Calculated properties

Task: estimate the r²SCAN+rVV10 result for py adsorbed on a clean molybdenum (110) surface (py = pyridine) (coverage 0.89 per nm², intact).
Answer: shortest bond from adsorbate C to surface Mo 2.20 Å, shortest bond from adsorbate N to surface Mo 2.08 Å, largest change in C-N bond length on adsorption 0.074 Å, largest change in C-C bond length on adsorption 0.064 Å and largest change in C-H bond length on adsorption 0.026 Å